Simulation summary

formula & case & functional & remark & result \\
\hline
a single Zr adatom at a close-packed step of Ir(100) & - & transition-state theory on RPBE with r2SCAN+rVV10's prefactor & the same calculation in r2SCAN+rVV10 missed its lab check on barriers & rate per path of descending the step by a hop (25 °C) 1.5e-15 s⁻¹; rate per path of descending the step by a hop (100 °C) 4.4e-10 s⁻¹; rate per path of descending the step by a hop (250 °C) 0.00076 s⁻¹; rate per path of descending the step by a hop (400 °C) 2.2 s⁻¹ \\
CuAu-type InGaAs$_2$ & Cu substituting for Ga, spin state with total moment 1 μB for defect charge -1 and 0 μB for defect charge -2 & DD-r2SCAN & such barriers missed their lab check, and real ones can be far lower & classical capture barrier from the configuration-coordinate curves (electron capture at charge -1) 0.00 eV; Marcus capture barrier (electron capture at charge -1) 0.00 eV; Marcus capture barrier (hole capture at charge -2) 0.56 eV \\